First-principles data

When ScPt5As (P4/mmm, No. 123) is calculated with r2SCAN meta-GGA, the C33 is 286.4 GPa, the C44 is 75.07 GPa, the ν_H is 0.336, the polycrystalline longitudinal sound velocity is 4.387 km s⁻¹, the transverse sound velocity v_t of the polycrystalline aggregate is 2.181 km s⁻¹ and the Debye temperature Θ_D from the average sound velocity is 287.9 K.
We ran PET-OMat-S (machine-learned potential) on CoMoIrRh (Pmmm, No. 47) and found that its minimum optical phonon frequency ω_min at the Γ point (imaginary modes negative) is 97.49 cm⁻¹.
We ran GGA-PBEsol on Ta11Cr (Cmmm, No. 65) (4 GPa) and found that its calculated band gap is 0.00 eV.
When Rb2Ag2HfSe4 (C222, No. 21) is calculated with DFT-LDA (remark: doubtful: it includes the strain energy of another functional's geometry), the formation energy from the elements is -0.96 eV atom⁻¹.